Sr4BiSe2 (Cmcm) by r²SCAN+rVV10 → average QTAIM charge of Sr 1.37 e, average QTAIM charge of Bi -2.04 e, average QTAIM charge of Se -1.56 e
BaLiCsP2O7 (P2_1/c) by r2SCAN meta-GGA → average QTAIM charge of Cs 0.91 e, average QTAIM charge of Li 0.91 e, average QTAIM charge of Ba 1.67 e, average QTAIM charge of P 3.85 e, average QTAIM charge of O -1.60 e